Calculated properties

r²SCAN predicts that the potassium oxide K2O (C2/m) has an ε∞ (r2SCAN) of 6.18.

r²SCAN gives GeS2 (Cc) an ε∞ (r2SCAN) of 5.80.

r²SCAN gives calcite-type AlBO3 (R-3c) an ε∞ (r2SCAN) of 3.04.

r²SCAN gives S (P4/n) an ε∞ (r2SCAN) of 4.13.